KIn2CP (P4mm), -2.25% biaxial strain in the (110) plane
functional: PBEsol+SOC
remark: doubtful
mean density of states in a window of roughly ±0.2 eV centred on EF: 0.153 states/eV per atom

CdMnSeTe (P3m1, no. 156)
functional: GGA-PBE
remark: doubtful: the average over energy may be far from the value at the Fermi level itself, and can even change the other way
mean density of states in a window of roughly ±0.2 eV centred on EF: 0.053 states/eV per atom
spin polarization near the Fermi level: -19.01 %